| formula | space group | functional | result |
|---|---|---|---|
| C14H19NO2 | P2_1, #4 | r2SCAN+rVV10 | electrons per atom (filled shells, N 2p) 3.7; band centre from the valence band top (filled shells, N 2p) -6.38 eV |
| YAu4In3 | R-3m, #166 | DFT (r2SCAN) | electrons per atom (filled shells, Y 4d) 2.2; band centre from the Fermi level (filled shells, Y 4d) -2.78 eV; electrons per atom (filled shells, Au 5d) 9.6; band centre from the Fermi level (filled shells, Au 5d) -4.94 eV; electrons per atom (filled shells, In 5s) 1.3; band centre from the Fermi level (filled shells, In 5s) -5.76 eV |